Computed values

According to DFT (PBEsol), tetragonal Hf₅N₄ (100) (space group I4/m) (14.2 Å film) has an E_vac − E_F of 2.9 eV.
At the r2SCAN meta-GGA level, monoclinic Ni₇Si₃ (100) (space group C2/m) (11.9 Å film) shows an E_vac − E_F of 4.8 eV.
At the DFT (PBEsol) level, the (010) surface of Pd3Au4 (space group Immm) (5.9 Å film) shows an E_vac − E_F of 5.3 eV.
According to DFT (PBEsol), the (010) surface of Cd4SSe3 (space group C2/m) (5.9 Å film) has an E_vac − E_F of 5.0 eV.
According to DFT-LDA, a (100) slab of CaScTaIr₂ (about 9 Å thick, with Cu for the outermost Ir) (remark: doubtful) has an E_vac − E_F of 2.8 eV.
At the DFT (PBEsol) level, cubic TiRuIrAl (110) (space group F-43m) (12.8 Å film) shows an E_vac − E_F of 4.6 eV.
At the DFT (PBEsol) level, orthorhombic Co₂Pt (100) (space group Pnma) (10.3 Å film) shows an E_vac − E_F of 4.8 eV.
According to r2SCAN+rVV10, tetragonal Ti₂TaSn (110) (space group P4/mmm) (9.6 Å film) has an E_vac − E_F of 4.6 eV.